Calculations on Cr1 Ni5 Rh6 (Cmmm, no. 65) with r²SCAN yield a per-atom electron population of the occupied Cr(3d) states of 4.9, a Cr 3d-band center vs. EF (occupied states) of -2.51 eV, a per-atom electron population of the occupied Ni(3d) states of 8.7, a Ni 3d-band center vs. EF (occupied states) of -2.29 eV, a per-atom electron population of the occupied Rh(4d) states of 8.3 and a Rh 4d-band center vs. EF (occupied states) of -3.02 eV.

With r²SCAN+rVV10 shifted to the HSE06 gap, we obtain for I6 Na1 Tl5 (C2/m, no. 12) a direct optical absorption onset E_onset at 1 μm⁻¹ of 3.04 eV, a calculated absorption onset relative to the band gap of 0.17 eV, a direct optical absorption onset E_onset at 10 μm⁻¹ of 3.61 eV, a direct optical absorption coefficient α at λ = 589 nm of 0.00 per μm and an ideal solar conversion efficiency of a 0.5 micron thick PV cell without phonon-assisted absorption of 3.9 %.